r²SCAN+rVV10 predicts that a free-standing (111) slab of polar orthorhombic (Pca21) Hf0.5Zr0.5O2 with 8 cation layers (polar axis c, Hf and Zr in alternate planes, in-plane lattice relaxed, with areas as cut, bare) (remark: not checked against measurements) has an average Bader charge per cation in cation layer 7 from the P+ surface of 2.68 e and an average Bader charge per cation in cation layer 8 from the P+ surface of 2.64 e.